Task: estimate the GGA-PBEsol result for a neutral Y vacancy (site 2 of 3) in Y5HfN6 (space group C2/m) (36-atom cell).
Answer: average DOS within approximately ±0.4 eV of the Fermi level 0.088 states/eV per atom

Q: What does GGA-PBEsol give for titanium on the hafnium site (TiHf) in HfNi₂ZnAl₄ (space group I4/mmm, no. 139) (1 in 4)?
A: The average DOS within approximately ±0.4 eV of the Fermi level is 0.395 states/eV per atom.